{"compound": "(101) surface of α-cristobalite SiO₂ with a single-silanol density of 4.9 nm⁻²", "system": "etch step (*NH)Si(CH3)3 + HF(g) + H2O(g) → *NH2 + H2O(g) + SiF(CH3)3(g) (HF breaking the last Si-N back bond, with H2O as the proton's relay), periodic slab with a lateral area of 1.63 nm²", "method": "RPBE//r²SCAN+rVV10", "remark": "not checked against measurements; a better way to the gas may need less", "E(both gaseous products desorbed) − E(both adsorbed) [eV]": 0.17}